Compound, System, Method, Remark, Monolayer formation energy per molecule from the uncoated substrate and the vapor (negative values favorable) [eV], Work function of the bare surface [eV]
bare Cu(111) substrate, "ordered monolayer of the alcohol C18H38O (R-OH → RO* + ½ H2, R = octadecyl), surface density 5.21 molecules per nm², 2 in each cell", r2SCAN+rVV10 on rev-vdW-DF2 geometries, not checked against measurements, -1.79, 4.95